Simulation summary

Crystal; Symmetry; System; Theory; Remark; Result
diamond cubic Si; Fd-3m; Ge on Si's site next to a vacancy of Si, net spin 0 μB at charge +2 and 1 μB at charge +1; HSE06 hybrid DFT; -; "charge-state transition level (2+/+) referenced to the VBM 0.08 eV; charge-state transition level (2+/+) under the CBM 1.06 eV"
am-Al2O3 with a surface OH concentration of 7.2 per nm²; -; N atom (bonded to 3 C, and to Al of the surface) of intact adsorbed NMe3, θ = 0.90 nm⁻²; HSE06 ΔSCF on r2SCAN+rVV10 geometries; "not checked against measurements; one small patch, and a learned potential made the glass; the surface is metastable, as it has a lower form"; core-level N 1s binding-energy shift (relative to N bonded to 3 C in gaseous NMe3) 1.06 eV